Calculated properties

| Compound | System | Theory | Distance from the P atom to its nearest neighbour, Se (charge +1) [Å] | Displacement of the P atom from the lattice site (charge +1) [Å] |
|---|---|---|---|---|
| clausthalite (lead selenide) | P atom occupying a Pb lattice site | DFT-HSE06 | 2.30 | 0.55 |